XeF2 on NH-terminated θ-TaN(0001), a complete NH layer occupying the next N sites, coverage 1.12 per nm², reacted: split into Xe (unbound) and 2 × HF (with H from the surface, unbound), 2 Xe-F bonds opened by vdW-DF2 (remark: an idealized termination) → shortest bond length between an F atom of the adsorbate and an H atom of the surface 0.97 Å